formula, system, method, "nearest-neighbour distance dNN of Si (neighbour: S), charge +4 [angstrom]", silicon displacement from the lattice site in the +4 charge state [angstrom], "nearest-neighbour distance dNN of Si (neighbour: S), charge +2 [angstrom]", silicon displacement from the lattice site in the +2 charge state [angstrom], "nearest-neighbour distance dNN of Si (neighbour: Cd), charge 0 [angstrom]", silicon displacement from the lattice site in the 0 charge state [angstrom]
wurtzite cadmium(II) sulfide, Si_S, HSE06 hybrid DFT, 2.30, 2.00, 2.24, 1.92, 2.55, 0.06